Calculated properties

w-aluminum nitride, lithium dopant on an aluminum site next to a magnesium dopant on an aluminum site, most stable geometry for each charge state
functional: HSE06
remark: not checked against measurements
lowest principal value of the elastic dipole (positive if it expands the crystal) (charge -1, Fermi level at the valence band top): 2.5 eV
middle principal value of the elastic dipole (positive if it expands the crystal) (charge -1, Fermi level at the valence band top): 16.3 eV
highest principal value of the elastic dipole (positive if it expands the crystal) (charge -1, Fermi level at the valence band top): 19.6 eV

magnesium oxide (MgO) [Fm-3m, No. 225], titanium dopant on a magnesium site next to an oxygen monovacancy, most stable geometry for each charge state
functional: r²SCAN
remark: the supercell may bias an open shell's anisotropy; not checked against measurements
lowest principal value of the elastic dipole (positive if it expands the crystal) (charge -1, Fermi level at the valence band top): 4.9 eV
middle principal value of the elastic dipole (positive if it expands the crystal) (charge -1, Fermi level at the valence band top): 10.4 eV
highest principal value of the elastic dipole (positive if it expands the crystal) (charge -1, Fermi level at the valence band top): 10.4 eV

wurtzite beryllium oxide, boron dopant on a beryllium site next to hydrogen in an interstitial position, most stable geometry for each charge state
functional: r²SCAN
remark: not checked against measurements
lowest principal value of the elastic dipole (positive if it expands the crystal) (charge -2, Fermi level at the valence band top): 6.8 eV
middle principal value of the elastic dipole (positive if it expands the crystal) (charge -2, Fermi level at the valence band top): 26.1 eV
highest principal value of the elastic dipole (positive if it expands the crystal) (charge -2, Fermi level at the valence band top): 34.2 eV

CuAu-I ordered In0.5Ga0.5As, tellurium dopant on an arsenic site next to a gallium monovacancy, chemically ordered alloy, most stable configuration at every charge state
functional: DD-r2SCAN
remark: not checked against measurements
lowest principal value of the elastic dipole (positive if it expands the crystal) (charge -2, Fermi level at the valence band top): -2.5 eV
middle principal value of the elastic dipole (positive if it expands the crystal) (charge -2, Fermi level at the valence band top): -2.2 eV
highest principal value of the elastic dipole (positive if it expands the crystal) (charge -2, Fermi level at the valence band top): 0.9 eV

4H-SiC [P63mc], P on Si's site next to Ti on Si's site, in its lowest form at each charge
functional: HSE06
remark: not checked against measurements
lowest principal value of the elastic dipole (positive if it expands the crystal) (charge 0): 1.2 eV
middle principal value of the elastic dipole (positive if it expands the crystal) (charge 0): 6.5 eV
highest principal value of the elastic dipole (positive if it expands the crystal) (charge 0): 11.8 eV

alpha-germanium, oxygen in an interstitial position, in the lowest-energy configuration along its migration path
functional: PBEsol
remark: the same calculation in r2SCAN missed its lab check
lowest principal value of the elastic dipole (positive if it expands the crystal) (charge 0): 2.3 eV
middle principal value of the elastic dipole (positive if it expands the crystal) (charge 0): 2.5 eV
highest principal value of the elastic dipole (positive if it expands the crystal) (charge 0): 12.0 eV

zircon-type ZrSiO4, phosphorus dopant on a silicon site next to a zirconium monovacancy, most stable geometry for each charge state
functional: r²SCAN
remark: not checked against measurements
lowest principal value of the elastic dipole (positive if it expands the crystal) (charge -3, Fermi level at the valence band top): 8.7 eV
middle principal value of the elastic dipole (positive if it expands the crystal) (charge -3, Fermi level at the valence band top): 12.5 eV
highest principal value of the elastic dipole (positive if it expands the crystal) (charge -3, Fermi level at the valence band top): 13.5 eV

baddeleyite (zirconia), gallium dopant on a zirconium site next to a germanium dopant on a zirconium site, most stable geometry for each charge state
functional: DD-r2SCAN
remark: not checked against measurements
lowest principal value of the elastic dipole (positive if it expands the crystal) (charge -3, Fermi level at the valence band top): 0.1 eV
middle principal value of the elastic dipole (positive if it expands the crystal) (charge -3, Fermi level at the valence band top): 10.3 eV
highest principal value of the elastic dipole (positive if it expands the crystal) (charge -3, Fermi level at the valence band top): 18.9 eV

monoclinic hafnium oxide, silicon dopant on a hafnium site next to a tin dopant on a hafnium site, most stable geometry for each charge state
functional: HSE06
remark: not checked against measurements
lowest principal value of the elastic dipole (positive if it expands the crystal) (charge -2, Fermi level at the valence band top): 0.2 eV
middle principal value of the elastic dipole (positive if it expands the crystal) (charge -2, Fermi level at the valence band top): 17.5 eV
highest principal value of the elastic dipole (positive if it expands the crystal) (charge -2, Fermi level at the valence band top): 26.6 eV

θ-alumina, gold in an interstitial position, in the lowest-energy configuration along its migration path
functional: HSE06
remark: a rival form or path lies close; not checked against measurements
lowest principal value of the elastic dipole (positive if it expands the crystal) (charge +1, Fermi level at the valence band top): 17.9 eV
middle principal value of the elastic dipole (positive if it expands the crystal) (charge +1, Fermi level at the valence band top): 24.8 eV
highest principal value of the elastic dipole (positive if it expands the crystal) (charge +1, Fermi level at the valence band top): 32.1 eV

low quartz (silica), phosphorus dopant on a silicon site next to a sulfur dopant on an oxygen site, most stable geometry for each charge state
functional: DD-r2SCAN
remark: not checked against measurements
lowest principal value of the elastic dipole (positive if it expands the crystal) (charge +1, Fermi level at the valence band top): -2.3 eV
middle principal value of the elastic dipole (positive if it expands the crystal) (charge +1, Fermi level at the valence band top): 1.1 eV
highest principal value of the elastic dipole (positive if it expands the crystal) (charge +1, Fermi level at the valence band top): 7.2 eV

c-boron arsenide, zirconium in an interstitial position, in the lowest-energy configuration along its migration path
functional: PBEsol
remark: not checked against measurements
lowest principal value of the elastic dipole (positive if it expands the crystal) (charge 0): 13.4 eV
middle principal value of the elastic dipole (positive if it expands the crystal) (charge 0): 13.4 eV
highest principal value of the elastic dipole (positive if it expands the crystal) (charge 0): 45.8 eV